Calculations on LiI (Cmcm) with r2SCAN+rVV10 yield a volumetric mass density of 3.75 g/cm³ and a cohesive energy (E_coh) of 2.85 eV/atom. In the lab, LiI (Fm-3m) shows a cohesive energy of 128 kcal/mol. In the lab, LiI (cubic, Fm-3m) shows a density of 4.08 g/cm³. Calculations on RbK3Br4 (Pm-3m) with r2SCAN+rVV10 yield a formation energy from the elements of -2.0 eV/atom. With r2SCAN+rVV10, we obtain for CdPdCl6 (P-31c) a volume per atom of 25 A^3/atom. Calculations on RbMn2Cl6 (I-4m2) with r2SCAN+U yield a volumetric mass density of 2.85 g/cm³, a ΔE vs. competing phases of 70 meV per atom and a N(EF) of 0.13 per eV per atom. Calculations on TlSbTe2 (thallium antimony ditelluride) (C2/c) with r2SCAN+rVV10 yield a formation energy from the elements of -0.2 eV/atom. Calculations on AgNiCoF6 (Cccm) with r2SCAN+U yield a magnetic moment of 0.0 μB/atom. Calculations on K3InP2 (Ibam) with DFT-HSE06 yield a theoretical band gap of 1.5 eV. With r2SCAN+rVV10, we obtain for Sr2CaBr6 (Pnnm) a ΔE vs. competing phases of 38 meV per atom. With r2SCAN+rVV10, we obtain for RbBeP (Pmn21) a volume per atom of 22 A^3/atom. With DFT-r2SCAN, we obtain for VSeS (P21/m) a volume per atom of 20 A^3/atom. Calculations on Mn2AlN4 (Fd-3m) with DFT-r2SCAN yield a volumetric mass density of 4.77 g/cm³, a ΔE vs. competing phases of 179 meV per atom, a cohesive energy (E_coh) of 4.80 eV/atom and a N(EF) of 0.05 per eV per atom. Calculations on AuCOCl (Cmcm) with HSE06+D3 yield a volume per atom of 21 A^3/atom.